Calculated properties

silyl-transfer reaction SiHCl₃ + Si₂H₆ → SiH₃SiCl₃ + SiH₄ in the gas phase; ωB97X-D3(BJ); entropy change of the reaction at 298 K and 1 bar: -10.4 J/(mol K); change in zero-point energy on reaction: -3.2 kJ mol⁻¹
gas-phase oxidative addition of SiH₄ to Pt(PF₃)₃ to form PtH(SiH₃)(PF₃)₃; ωB97X-D3(BJ); entropy change of the reaction at 298 K and 1 bar: -160.1 J/(mol K); change in zero-point energy on reaction: 8.5 kJ mol⁻¹